intermediate in the aqueous cleavage of the Si-O bond of Si(OSi(OH)3)2F-OSi(OH)3 (a cluster model of SiO2) by OH⁻, 3 further explicit waters, etchant at 1 mol/L, associative path; at this point: adduct; B3LYP-D4/C-PCM; Si-O bond distance (bond to the leaving group): 1.724 Å
the gas-phase reaction [ZnHF]2 → 2 ZnHF; CCSD(T)//PBE0-D3(BJ) (remark: not checked against measurements); dissociation enthalpy at 298 K: 137.4 kJ/mol